First-principles data

[ωB97X-D3(BJ)] encounter complex for gas-phase conversion of WH3Cl2 and BH3 into WH4Cl and BH2Cl by ligand exchange, doublet (remark: a structure keeps a stray imaginary mode): net spin population on the first reactant's atoms = 0.99
[ωB97X-D3(BJ)] the product complex of the gas-phase ligand exchange NiHCl + AlH3 → NiH2 + AlH2Cl, triplet: net spin population on the first reactant's atoms = 1.80